Calculated properties

At the HSE level, an interfacial As dangling bond backed by two Ga and one Al, with F added, in Al₂O₃ on As-terminated GaAs(001) (in GaAs, 1.0 Å from the lower As-terminated GaAs(001)/Al₂O₃ interface (no. 2)) (remark: one site in one model; the site was built around H, so may be tight; a lower structure may be missing; the passivant doesn't stay bonded at the defect; the defect moves or rebonds away from this site; not checked against measurements) shows a binding energy (positive if bound) relative to interstitial F 8.9 Å into the GaAs (Fermi level at the CBM of GaAs) of 2.04 eV.